First-principles data

Compound & System & Method & Remark & ²⁷Al nuclear quadrupole coupling constant (NQCC) [MHz] & Site spin magnetisation (Voronoi-cell integration) [electrons] \\
\hline
α-Al$_{2}$O$_{3}$ & Ca at the Al position, charge +2, spin 3/2, about C3 symmetry, nucleus: Al with 6 O at 1.80 to 2.13 Å, 2.13 Å from the atom with the most spin, mean of 3 alike & DD-PBE0 on HSE06 geometries & the ground state is unsure & -6.44 & -0.008 \\
2H-AlN & Fe at the Al position, charge +1, spin 2, about C3v symmetry, nucleus: Al with 4 N at 1.89 to 1.90 Å, 4.36 Å from the atom with the most spin, mean of 3 alike & r2SCAN on HSE06 geometries & - & 1.95 & 0.000 \\